Simulation summary

InGaZnO4 (amorphous, low density, 4.75 g/cm³), Ga atom (bonded to 4 O at 1.76 to 1.89 Å), quenched structure 5, no defects | r2SCAN with semicore states (remark: such values missed their lab check; a learned potential made the glass; the sign means little, as η is near 1) | nuclear quadrupole coupling constant C_Q of ⁷¹Ga 28.1 MHz